Simulation summary

Compound  System  Method  Remark  Result
4H-SiC(0001), with one H on each top Si atom  reaction Ru(tmm)(CO)3 → Ru(tmm)(CO)2* + CO (Ru(tmm)(CO)3 = tricarbonyl(trimethylenemethane)ruthenium), 0.98 nm² cell, gas at 10 Pa  transition-state theory on ωB97M-V//r2SCAN+rVV10  not checked against measurements; on the hexagonally stacked one of this polytype's two terraces  Arrhenius desorption energy E_des of the gaseous product, T = 250 °C 0.06 eV; lg(k_des/s⁻¹) for gaseous product desorption, T = 250 °C 12.7
amorphous HfO₂ film surface with an areal OH density of 6.7/nm²  reaction O-H* + Hf(OiPr)4 → O-Hf(OiPr)3* + iPrOH (Hf(OiPr)4 = tetraisopropoxohafnium) at a full inhibitor layer of aniline (bound by aniline + OH* → C6H6N* + H2O; 4.2 per nm²), less one molecule per cell,, 1.19 nm² cell  rev-vdW-DF2//r2SCAN+rVV10  not checked against measurements; a surface atom is drawn up, over an unknown barrier; one patch of a glass that a learned potential made  adsorbed-product state energy with respect to the isolated reactants -0.34 eV; overall reaction energy, separated reactants to separated products 0.32 eV
clean Cu(111)  tricarbonyl(trimethylenemethane)ruthenium adsorbed on a full inhibitor layer of butanoic acid (bound by nPrCOOH → C4H7O2* + ½ H2; 6.1 per nm²), less one molecule per cell,, 1.48 nm² cell  optB88-vdW//r2SCAN+rVV10  not checked against measurements  adsorption energy for molecular (undissociated) adsorption, negative if favourable -0.54 eV
CoSi₂(111) (bare, Si-Co-Si termination)  reaction [C6H5N]H* + Hf(NMe2)4 → [C6H5N]Hf(NMe2)3* + HNMe2 (Hf(NMe2)4 = tetrakis(dimethylamido)hafnium) at a full inhibitor layer of aniline (bound by aniline → C6H6N* + H*; 3.6 per nm²), less one molecule per cell,, 1.10 nm² cell  r2SCAN+rVV10  an unconfirmed saddle  shorter of the two H-N distances involved in the reaction at the transition state 1.26 angstrom; longer forming-or-breaking H-N distance at the TS 1.38 angstrom; shorter of the two Hf-N distances involved in the reaction at the transition state 2.16 angstrom; longer forming-or-breaking Hf-N distance at the TS 3.84 angstrom
hydroxylated α-cristobalite SiO₂(101) (4.9 single silanols/nm²)  reaction O-[C3H9Si]* + HfCl4 → O-HfCl3* + [C3H9Si]Cl at a full inhibitor layer of (dimethylamino)trimethylsilane (bound by SiMe3(NMe2) + H* → SiC3H9* + C2H7N; 2.5 per nm²), less one molecule per cell,, 1.63 nm² cell  HSE06-D3(BJ)//r2SCAN+rVV10  not checked against measurements  TS energy relative to separated reactants 1.00 eV; reaction barrier from the adsorbed state 2.23 eV; adsorbed-product state energy with respect to the isolated reactants -0.88 eV; overall reaction energy, separated reactants to separated products -0.17 eV
bare W(110)  reaction HfCl4 → HfCl3* + Cl* at a full inhibitor layer of octylphosphonic acid (bound by OctPO3H2 → PC8H18O3* + ½ H2; 5.4 per nm²), 1.48 nm² cell, gas at 10 Pa  transition-state theory on optB88-vdW//r2SCAN+rVV10  not checked against measurements; a higher saddle may lie on the way; from a constrained structure, not a true saddle; includes a rearrangement of the surface; other bonds change too; the inhibitors move aside, over an unknown barrier; with estimated vibrations  lg(k_rev/s⁻¹), T = 250 °C -7.1
amorphous WO3 with 4.1 OH per nm² (a model of tungsten's native oxide)  reaction C5H13O2Si* + H* → C3H8 + C2H6O2Si* at a full inhibitor layer of trimethoxy(propyl)silane (bound by Si(nPr)(OMe)3 + H* → SiC5H13O2* + CH4O; 2.0 per nm²), 1.46 nm² cell  transition-state theory on rev-vdW-DF2//r2SCAN+rVV10  r2SCAN+rVV10 missed its lab check on layers' densities and losses; a higher saddle may lie on the way; a lower path may exist; a structure isn't fully relaxed; one patch of a glass that a learned potential made; with estimated vibrations  log10 of the net turnover frequency in s⁻¹ at 150 °C, neglecting competing reactions -10.8; log10 of the net turnover frequency in s⁻¹ at 250 °C, neglecting competing reactions -6.4; log10 of the net turnover frequency in s⁻¹ at 350 °C, neglecting competing reactions -3.4; log10 of the net turnover frequency in s⁻¹ at 450 °C, neglecting competing reactions -1.2
2×1-reconstructed Si(100) with both atoms of each dimer terminated by one H apiece  reaction Si-H* + Hf(MeCp)2Me(OMe) → Si-OMe* + HfH(MeCp)2Me (Hf(MeCp)2Me(OMe) = methoxo(methyl)bis(methylcyclopentadienyl)hafnium), 1.18 nm² cell, gas at 10 Pa  transition-state theory on optB88-vdW//r2SCAN+rVV10  r2SCAN+rVV10 missed its lab check on sticking probabilities; a higher saddle may lie on the way; an unconfirmed saddle; from a constrained structure, not a true saddle  log10 of the net turnover frequency in s⁻¹ at 150 °C, neglecting competing reactions -11.8; log10 of the net turnover frequency in s⁻¹ at 250 °C, neglecting competing reactions -10.2; log10 of the net turnover frequency in s⁻¹ at 350 °C, neglecting competing reactions -9.1; log10 of the net turnover frequency in s⁻¹ at 450 °C, neglecting competing reactions -8.3
clean Ru(0001)  bis(cyclopentadienyl)dimethylhafnium adsorbed on a full inhibitor layer of aniline (bound by aniline → C6H6N* + ½ H2; 1.9 per nm²), less one molecule per cell,, 1.57 nm² cell  rev-vdW-DF2//r2SCAN+rVV10  not checked against measurements  adsorption energy for molecular (undissociated) adsorption, negative if favourable -1.32 eV
amorphous Al₂O₃ film surface with an areal OH density of 7.2/nm²  reaction [C8H11O2Si]* + Mo(CO)6 → [C8H11O2Si]Mo(CO)5* + CO at a full inhibitor layer of trimethoxy(phenyl)silane (bound by SiPh(OMe)3 + H* → SiC8H11O2* + CH4O; 1.8 per nm²), 1.11 nm² cell, gas at 10 Pa  transition-state theory on rev-vdW-DF2//r2SCAN+rVV10  not checked against measurements; one patch of a glass that a learned potential made; the slab has a lower form; with estimated vibrations  kB T² d ln k/dT for the reaction from the adsorbed state at 250 °C 1.32 eV; log10(k/s⁻¹) from the adsorbed state at 250 °C 0.2; lg(k_rev/s⁻¹), T = 250 °C 8.2; log10 of the reactive sticking probability at 250 °C -13.1
pristine TiN(100)  reaction WOCl4 → WOCl3* + Cl* at a full inhibitor layer of butanethiol (bound by BuSH → C4H9S* + ½ H2; 5.6 per nm²), less one molecule per cell,, 1.78 nm² cell  optB88-vdW//r2SCAN+rVV10  not checked against measurements; a product has no bond to the surface, and might desorb; other bonds change too; the inhibitors move aside, over an unknown barrier; the reference layer relaxed to a lower form  adsorbed-product state energy with respect to the isolated reactants -0.66 eV
bare W-terminated (0001) WC  reaction Hf(NMe2)4 → Hf(NMe2)3* + NMe2* (Hf(NMe2)4 = tetrakis(dimethylamido)hafnium) at a full inhibitor layer of aniline (bound by aniline → C6H6N* + ½ H2; 3.4 per nm²), 0.88 nm² cell, gas at 10 Pa  transition-state theory on rev-vdW-DF2//r2SCAN+rVV10  not checked against measurements; crowded by its periodic images; from a constrained structure, not a true saddle; the layer has a lower form; with estimated vibrations  log10(k/s⁻¹) from the adsorbed state at 250 °C -54.3
clean Mo(110)  reaction [C12H28NSi]* + MoCl5 → Cl* + [C12H28NSi]MoCl4* at a full inhibitor layer of (dimethylamino)dimethyl(octyl)silane (bound by SiMe2(nOct)(NMe2) → SiC12H28N* + ½ H2; 2.6 per nm²), 1.54 nm² cell, gas at 10 Pa  transition-state theory on rev-vdW-DF2//r2SCAN+rVV10  not checked against measurements; each molecule is taken to wait as the bound ion; from a constrained structure, not a true saddle; the adsorbed precursor is ionized, so this holds only at about one per cell; the product can fall back, so it assumes a further step that takes 1 s; the top may be a constrained point on the way into the layer; with estimated vibrations  log10 of the net turnover frequency in s⁻¹ at 250 °C, neglecting competing reactions -8.7; log10 of the net turnover frequency in s⁻¹ at 400 °C, neglecting competing reactions -7.0; log10 of the net turnover frequency in s⁻¹ at 550 °C, neglecting competing reactions -7.4
clean Co(0001)  reaction CoCp(CO)2 → Co(CO)2* + C5H5* (CoCp(CO)2 = dicarbonyl(cyclopentadienyl)cobalt) at a full inhibitor layer of aniline (bound by aniline → C6H6N* + ½ H2; 2.0 per nm²), less one molecule per cell,, 1.47 nm² cell  r2SCAN+rVV10  not checked against measurements; from a constrained structure, not a true saddle; other bonds change too  TS energy relative to separated reactants -1.48 eV; reaction barrier from the adsorbed state 1.25 eV; transition-state destabilization by the inhibitor (positive if raised), inhibited minus uninhibited surface at their respective best sites 1.21 eV
GaN(0001) with θ(OH) = 0.75 and θ(H₂O) = 0.25 per top-layer Ga atom  reaction O-H* + MoF6 → O-MoF5* + HF, 1.05 nm² cell  HSE06-D3(BJ)//r2SCAN+rVV10  r2SCAN+rVV10 missed its lab check on barriers; a higher saddle may lie on the way; the polar slab has an unscreened field; the slab has a lower form  TS energy relative to separated reactants -1.19 eV
Si₀.₅Ge₀.₅(100)-(2×1) with the dangling bond of each dimer atom saturated by one H  reaction Si-H* + MoO2Cl2 → Si-(MoO2Cl2·H)*, 1.22 nm² cell  rev-vdW-DF2//r2SCAN+rVV10  r2SCAN+rVV10 missed its lab check on barriers; one random arrangement of the alloy  reaction barrier from the adsorbed state 0.58 eV; TS energy relative to separated reactants 0.20 eV